DFT results

crystal & symmetry & functional & result & measured \\
\hline
orthorhombic Ga2NP & #31 & MACE-MPA-0 (machine-learned potential) & K_0 65 GPa & - \\
orthorhombic SnTiZrBa3O9 & #38 & SevenNet-0 (machine-learned potential) & highest Gamma-point phonon wavenumber of the calculated cell 722.7 cm^-1 & - \\
trigonal Al3Ga2InP6 & #157 & r2SCAN meta-GGA & hole eff. mass (directional harmonic avg.) 0.329 mₑ & - \\
MoB4 & Immm & DFT (PBEsol) & a 2.941 Å; lattice constant b 4.953 Å; length of lattice vector c 5.760 Å; D_calc 5.508 g/cc; mean nearest-neighbour distance 1.860 Å; mean Mo–neighbor distance (12 nearest neighbors) 2.272 Å & MoB4 (P63/mmc): density 6.176 g/cm³ \\